Calculated properties

Formula; Symmetry; System; Theory; Remark; Result
HfN; Fm-3m; H migration by the interstitial mechanism; r2SCAN+rVV10 on rescaled r2SCAN geometries; not checked against measurements; "migration barrier for diffusion in three dimensions (without zero-point energy) 1.48 eV; migration barrier for diffusion in three dimensions (with zero-point energy from r2SCAN) 1.45 eV"
cubic Mo; Im-3m; substitutional Ti-Ti pair on Mo sites, 108-site supercell, 5.24 Å apart, on lattice sites 5.23 Å apart, sharing no host neighbours; r²SCAN; this method missed its lab check on indium's pairs in Cu and Ag; binding energy (positive if they attract) -0.029 eV
amorphous InGaZnO4 (cooled at 3 K/ps); -; "O atom (bonded to 2 In, 1 Ga and 1 Zn; 3.57 Å from the defect) at an O vacancy holding two H (charge +2; as one H on metal and a hydroxyl; the missing O was bonded to 1 In, 1 Ga and 1 Zn; nearest metals In at 2.0 Å, Ga at 2.0 Å, Zn at 2.5 Å, Zn at 2.9 Å and Ga at 2.9 Å)"; LAK on r2SCAN geometries; "such values missed their lab check; a learned potential made the glass; the sign means little, as η is near 1"; quadrupole coupling C_Q of ¹⁷O -2.09 MHz
an adlayer of cod on Rh(211); -; 1.78 nm² cell, cod: 1,5-cyclooctadiene; rev-vdW-DF2; not checked against measurements; "mean adsorption energy per adsorbate (negative if bound) (0.6 per nm²) -2.71 eV; mean adsorption energy per adsorbate (negative if bound) (1.1 per nm²) -2.69 eV; mean adsorption energy per adsorbate (negative if bound) (1.7 per nm²) -2.51 eV; mean adsorption energy per adsorbate (negative if bound) (2.2 per nm²) -2.40 eV; mean adsorption energy per adsorbate (negative if bound) (2.8 per nm²) -2.02 eV"
2H-MoS2; -; N(S)–H(i) complex, 2H polytype, at the measured lattice, charge 0, atom: Mo with 1 N at 2.09 Å and 5 S at 2.40 to 2.41 Å, 2.1 Å from the defect; PBEsol ΔSCF on r2SCAN geometries; such values missed their lab check, which had only other elements; core-level Mo 3d binding-energy shift (relative to the perfect crystal) 0.07 eV
a shorted capacitor of wurtzite Zn0.67Mg0.33O (0001) between Ti-ended TiN(111) electrodes; -; 8 cation planes thick, ordered alloy with zigzag chains of the rarer cation, rock-salt TiN strained to fit the film, single domain, planes counted from the interface that the polarization points away from; r2SCAN+rVV10; "not checked against measurements; the electrode is strained by up to 6.1%; an interface reacted"; "density of states at the Fermi level in cation plane 7 0.025 per eV per cation; density of states at the Fermi level in cation plane 8 0.061 per eV per cation"
gas-phase reaction Fe(CO)4(PMe3) → Fe(CO)3(PMe3) + CO; -; -; a collision-limit estimate on ωB97M(2)//PBE0-D3(BJ); "not checked against measurements; far from the other functionals; a ground state's spin is unsure"; "log10 of an upper bound on the high-pressure rate constant in s⁻¹ (200 °C) -12.3; log10 of an upper bound on the high-pressure rate constant in s⁻¹ (300 °C) -6.6; log10 of an upper bound on the high-pressure rate constant in s⁻¹ (400 °C) -2.7"
junction of amorphous HfO2 and amorphous SiO2 between TiN(001) slabs with its oxygen content raised by 1.7 atoms per square nanometer; -; "O atom (bonded to 3 Hf at 2.01 to 2.36 Å; 2.8 Å from the defect's centre; 4.3 Å into the amorphous HfO2 from the electrode's outer plane) at C on O's site (2.1 Å into the amorphous HfO2 from the electrode's outer plane) in a stack"; r²SCAN; "one small model of the interface; includes a wider rearrangement of the stack"; "Bader charge of O (ground state) -1.32 e; gain of electrons on the atom with a core hole (in the bands within about 1 eV of the Fermi level) 0.00"
amorphous WO3 with 4.1 OH per nm² (a model of tungsten's native oxide), carrying the product of O-H* + Ru(EtCp)2 → O-Ru(EtCp)* + EtCpH; -; H2 adsorbed, 1.46 nm² cell; r2SCAN+rVV10; "not checked against measurements; one patch of a glass that a learned potential made"; molecular adsorption energy (negative if bound) -0.44 eV
isolated K atom on suspended graphene with a 555-777 reconstructed double vacancy; -; -; rev-vdW-DF2 on r2SCAN+rVV10 geometries; not checked against measurements; barrier to pass through the sheet from where it lands 11.89 eV
amorphous InGaO_x (In/Ga = 1/5); -; "Ga atom (neighbours O at 1.88, 1.93, 2.00 and 2.16 Å; H at 1.55 Å; nearest metal Ga at 2.83 Å; 1.55 Å from the defect) at an O vacancy holding two H (charge +2; as one H on metal and a hydroxyl; the missing O was bonded to 3 Ga; nearest metals Ga at 2.0 Å, Ga at 2.2 Å, Ga at 2.6 Å, Ga at 3.2 Å and Ga at 3.4 Å)"; r2SCAN ΔSCF; "not checked against measurements; a learned potential made the glass; without the cell's charged background, about 0.2 eV higher per unit of positive charge"; core-level Ga 2p binding-energy shift (relative to its element's mean in the defect-free film) -0.09 eV
SiOCH model surface of methylated a-SiO2 (2.8 Si-CH3/nm², 1.4 OH/nm²); -; "RuO4 adsorbed on a full inhibitor layer of butyltrihydroxysilane (bound by Si(nBu)(OH)3 → SiC4H11O3* + H*; 2.8 per nm²), less one molecule per cell,, simulation cell cross-section 1.45 nm²"; transition-state theory on optB88-vdW//r2SCAN+rVV10; "not checked against measurements; one patch of a glass that a learned potential made; the slab may have a lower form; with estimated vibrations"; "Arrhenius activation energy of molecular desorption (250 °C) 0.72 eV; log10 of the rate constant of molecular desorption in s⁻¹ (150 °C) 6.8; log10 of the rate constant of molecular desorption in s⁻¹ (250 °C) 8.4; log10 of the rate constant of molecular desorption in s⁻¹ (350 °C) 9.5"
rutile TiO2 with 2 Ti replaced by Al and 1 oxygen vacancy in a supercell of 16 formula units; -; lowest-energy config. found, (100) film, ε_biaxial = -1%, SG Cm; GGA-PBEsol; "not checked against measurements; the rutile cell can't hold a distortion that may lower it"; "lowest zone-center optical phonon (47-atom cell, no LO-TO splitting) 28 cm-1; highest zone-center optical phonon (47-atom cell, no LO-TO splitting) 890 cm-1"
CH adsorbed on the Si-precovered (10.4 nm⁻²), Ni/Si-terminated (111) surface of NiSi; -; cell cross-section 1.16 nm^2; r2SCAN+rVV10//rev-vdW-DF2; the same calculation in rev-vdW-DF2 missed its lab check on clean surfaces; "formation energy (against CH4(g) and H2(g)) 0.30 eV; change in adsorption energy from the clean surface (positive if weaker) -0.64 eV"
aqueous conversion of [MoO4]²⁻ to [MoO2(PO4)(OH)(H2O)]²⁻ by uptake of one neutral H3PO4 molecule; -; ligand, in any protonation state: phosphate; r2SCAN-D4/SMD//B3LYP-D4 with no outer waters; not checked against measurements, and ωB97M-V/SMD's mean absolute error on binding constants is 8.1 log units; log10 of the equilibrium constant at 25 °C 7.1
amorphous In-Ga-Zn oxide (In:Ga:Zn = 3:2:1); -; O atom (bonded to 2 In, 1 Ga and 1 Zn at 1.90 to 2.20 Å), defect-free, quenched sample 2; HSE06 on r2SCAN geometries; "such values missed their lab check; a learned potential made the glass"; quadrupole coupling C_Q of ¹⁷O 1.60 MHz
H-terminated Si0.5Ge0.5(100)-(2×1) (one H per dimer atom); -; reaction Si-H* + GeH4 → Si-GeH3* + H2, 1.22 nm² surface unit cell, gas-phase pressure of 10 Pa; transition-state theory on optB88-vdW//r2SCAN+rVV10; "r2SCAN+rVV10 missed its lab check on sticking probabilities; one random arrangement of the alloy; other bonds change too; with estimated vibrations"; log10 of the rate constant of the reaction from the adsorbed state in s⁻¹ (250 °C) -7.7
clean (110) surface of molybdenum in comparison with amorphous TiO2 bearing 4.1 OH per square nanometer; -; "initial uptake of MoCl5 after the inhibitor pyridine (100 Pa; a layer with a one-molecule gap in each cell wherever it stays), at 10 Pa precursor"; transition-state theory on r2SCAN+rVV10 (no better than guessing on published processes); "this method missed its lab check on sticking probabilities; first steps on ideal surfaces, not a film's selectivity; one patch of a glass that a learned potential made; this approach missed its lab check on selectivity; uptake on Mo(110) may be too high"; "log10 of the uptake rate on Mo(110) over that on TiO2 (250 °C) 0.0; log10 of the uptake rate on Mo(110) over that on TiO2 (400 °C) 0.1; log10 of the uptake rate on Mo(110) over that on TiO2 (550 °C) 0.4"
bare Ru(0001); -; "N atom (bonded to 3 C, and to Ru of the surface; one of 2 alike) of intact adsorbed 1,3-dimethylimidazol-2-ylidene, coverage 0.99 per nm²"; r2SCAN ΔSCF on r2SCAN+rVV10 geometries; not checked against measurements; "core-level N 1s binding-energy shift (relative to N bonded to 3 C in gaseous IMe, after adding the adsorbate-free surface's work function) -0.57 eV; initial-state part of the N 1s shift (relative to N bonded to 3 C in gaseous IMe, after adding the adsorbate-free surface's work function) 2.39 eV; final-state (screening) part of the N 1s shift (relative to N bonded to 3 C in gaseous IMe, after adding the adsorbate-free surface's work function) -2.96 eV"
gas-phase addition of NH3 to MoO2Cl2 to form Mo(NH2O)(OH)Cl2; -; -; ωB97M-V//ωB97X-D3(BJ); spin-contaminated; "Eckart tunneling factor at the highest transition state (100 °C, singlet path) 2.2; Eckart tunneling factor at the highest transition state (200 °C, singlet path) 1.6; Eckart tunneling factor at the highest transition state (300 °C, singlet path) 1.4; Eckart tunneling factor at the highest transition state (400 °C, singlet path) 1.2"
H-covered Si(110) surface, apart from the reacting sites; -; reaction Ge2H6(g) → Ge2H5* + H* (dissociative adsorption) at two top atoms that surface each other across a trough (bare Si and bare Si), periodic surface cell, 1.25 nm²; transition-state theory on r2SCAN+rVV10; "this method missed its lab check on barriers; a barrierless path may exist"; "log10 of the rate of crossing the barrier in s⁻¹ (from the gas at 1 Torr, per free site, 400 °C) 2.8; log10 of the rate of crossing the barrier in s⁻¹ (from the gas at 1 Torr, per free site, 600 °C) 2.5; log10 of the rate of crossing the barrier in s⁻¹ (from the gas at 1 Torr, per free site, 800 °C) 2.4; log10 of the rate of crossing the barrier in s⁻¹ (from the gas at 1 Torr, per free site, 1000 °C) 2.3; log10 of the rate constant of crossing the barrier in s⁻¹ (from the adsorbed state, 400 °C) 12.0; log10 of the rate constant of crossing the barrier in s⁻¹ (from the adsorbed state, 600 °C) 12.1"
S in place of one Al atom 4.1 Å below the Al/Co-terminated CoAl(110) surface; -; -; rev-vdW-DF2; this method missed its lab check on pure metals; substitution energy (S taken from gaseous H2S minus H2, Al returned to solid Al) 2.17 eV
one Ta atom on a free-standing trigonal-prismatic (1H) TaS2 monolayer lacking one S atom in the upper face and the S atom directly beneath it; -; transition-state structure for through-plane migration across the sheet; rev-vdW-DF2; -; deformation energy of the sheet 2.83 eV
free-standing slab model of the anatase (I41/amd) TiO2 (112) surface containing 6 cation layers; -; double-sided H2O adsorption, 2 per side per 29 Å² cell; r2SCAN+rVV10; not checked against measurements; "mean bond length of O bound to 2 cations (at the surface) 1.88 Å; mean Bader charge of O bound to 2 cations (at the surface) -1.15 e; mean bond length of O bound to 3 cations (at the surface) 1.95 Å; mean Bader charge of O bound to 3 cations (at the surface) -1.16 e; mean bond length of H2O bound to 1 cation (at the surface) 2.20 Å; mean Bader charge of H2O bound to 1 cation (at the surface) 0.01 e"